DFT results

formula & symmetry & theory & result \\
\hline
Al$_2$GaPdSc$_4$ & R-3m, No. 166 & DFT (r2SCAN) & mean Bader atomic volume of scandium 12.0 Å^3; mean Bader atomic volume of palladium 27.1 Å^3; mean Bader atomic volume of gallium 26.2 Å^3; mean Bader atomic volume of aluminum 25.0 Å^3 \\
SnCrAsO$_6$ & P4$_2$nm, No. 102 & r2SCAN+U & mean Bader atomic volume of chromium 7.7 Å^3; mean Bader atomic volume of tin 9.6 Å^3; mean Bader atomic volume of arsenic 6.0 Å^3; mean Bader atomic volume of oxygen 11.6 Å^3 \\
Rh2Ga3 & P-3m1 & DFT (r2SCAN) & mean Bader atomic volume of rhodium 18.0 Å^3; mean Bader atomic volume of gallium 13.7 Å^3 \\
CePbLi$_2$Se$_4$ & P2/m, No. 10 & DFT (r2SCAN) & mean Bader atomic volume of lithium 4.3 Å^3; mean Bader atomic volume of lead 24.6 Å^3; mean Bader atomic volume of cerium 19.7 Å^3; mean Bader atomic volume of selenium 36.5 Å^3 \\
V$_5$Ge$_2$As & I4/mcm, No. 140 & DFT (r2SCAN) & mean Bader atomic volume of vanadium 11.3 Å^3; mean Bader atomic volume of germanium 17.0 Å^3; mean Bader atomic volume of arsenic 19.6 Å^3 \\
AgTl$_2$CsBr$_4$ & Cmcm, No. 63 & r2SCAN+rVV10 & mean Bader atomic volume of cesium 40.2 Å^3; mean Bader atomic volume of thallium 32.2 Å^3; mean Bader atomic volume of silver 23.8 Å^3; mean Bader atomic volume of bromine 40.1 Å^3 \\
CuBi$_5$S$_8$ & F-43m, No. 216 & r2SCAN+rVV10 & mean Bader atomic volume of bismuth 23.0 Å^3; mean Bader atomic volume of copper 16.1 Å^3; mean Bader atomic volume of sulfur 29.7 Å^3 \\
Sc10C3Bi4 & I4/mmm & DFT (r2SCAN) & mean Bader atomic volume of scandium 12.1 Å^3; mean Bader atomic volume of carbon 17.8 Å^3; mean Bader atomic volume of bismuth 42.1 Å^3 \\
rock-salt NaBr & - & r2SCAN+rVV10 & mean Bader atomic volume of sodium 9.5 Å^3; mean Bader atomic volume of bromine 41.8 Å^3 \\
cubic Laves phase Rh$_2$Y & - & DFT (r2SCAN) & mean Bader atomic volume of yttrium 14.6 Å^3; mean Bader atomic volume of rhodium 19.1 Å^3 \\
Pa$_3$Tl$_4$SbO$_{12}$ & Im-3m, No. 229 & DFT (r2SCAN) & mean Bader atomic volume of thallium 24.4 Å^3; mean Bader atomic volume of protactinium 15.3 Å^3; mean Bader atomic volume of antimony 9.6 Å^3; mean Bader atomic volume of oxygen 13.6 Å^3 \\
TaRbSi$_3$O$_9$ & P-6c2, No. 188 & DFT (r2SCAN) & mean Bader atomic volume of rubidium 26.7 Å^3; mean Bader atomic volume of tantalum 8.8 Å^3; mean Bader atomic volume of silicon 2.8 Å^3; mean Bader atomic volume of oxygen 16.8 Å^3 \\
Ga$_4$IrZr & Cmcm, No. 63 & DFT (r2SCAN) & mean Bader atomic volume of zirconium 15.6 Å^3; mean Bader atomic volume of iridium 21.8 Å^3; mean Bader atomic volume of gallium 16.0 Å^3 \\
Tl2PbHgO2 & P21/m & r2SCAN+rVV10 & mean Bader atomic volume of thallium 28.5 Å^3; mean Bader atomic volume of lead 23.3 Å^3; mean Bader atomic volume of mercury 34.3 Å^3; mean Bader atomic volume of oxygen 14.0 Å^3 \\
K3Tl4InBr8 & R-3m & r2SCAN+rVV10 & mean Bader atomic volume of potassium 21.8 Å^3; mean Bader atomic volume of thallium 33.3 Å^3; mean Bader atomic volume of indium 31.7 Å^3; mean Bader atomic volume of bromine 42.4 Å^3 \\
Sr2Si2O5(OH)2·H2O & Fdd2 & DFT (r2SCAN) & mean Bader atomic volume of strontium 16.9 Å^3; mean Bader atomic volume of hydrogen 1.5 Å^3; mean Bader atomic volume of silicon 2.8 Å^3; mean Bader atomic volume of oxygen 17.2 Å^3 \\